First-principles data

formula, space group, method, lattice parameter a [angstrom], b [angstrom], cell parameter along the c axis [angstrom], density ρ [g cm⁻³], average nearest-neighbor distance ⟨d_NN⟩ [angstrom]
Al₄Co₆TaTi, "Pmm2, no. 25", PBE, 2.948, 5.820, 8.739, 7.645, 2.521